{"formula": "Ta2W2O11", "sg": "R-3m", "xc": "DFT-PBEsol", "remark": "doubtful", "hole mass (harmonic mean over directions) [m_e]": 2.564}
{"formula": "PoBiBr", "sg": "P3m1", "case": "ultrathin sheet, 1 layer thick", "xc": "rVV10", "hole mass (harmonic mean over directions) [m_e]": 0.320}
{"formula": "MgPb2Sn2Se5", "sg": "Imm2", "xc": "BLYP", "remark": "doubtful: the gap is so narrow that the bands may be inverted", "hole mass (harmonic mean over directions) [m_e]": 0.209}
{"formula": "Li4MgZnCd2As4", "sg": "I-42m", "xc": "DFT-HSE06", "hole mass (harmonic mean over directions) [m_e]": 0.193, "energy of mixing from Li2MgCdAs2 and Li2ZnCdAs2 in the P-4m2 structure [meV/atom]": 1.448}
{"formula": "TlAsS2", "sg": "P-1", "xc": "rev-vdW-DF2", "hole mass (harmonic mean over directions) [m_e]": 0.489}
{"formula": "InGa3AlSb5", "sg": "Cm", "xc": "r2SCAN+D3(BJ)", "hole mass (harmonic mean over directions) [m_e]": 0.084}
{"formula": "Cd3Hg2S3Se2", "sg": "C2", "xc": "DFT-r2SCAN", "hole mass (harmonic mean over directions) [m_e]": 0.180}
{"formula": "YSc5Ga6O18", "sg": "P3", "xc": "DFT-r2SCAN", "remark": "doubtful", "hole mass (harmonic mean over directions) [m_e]": 2.320}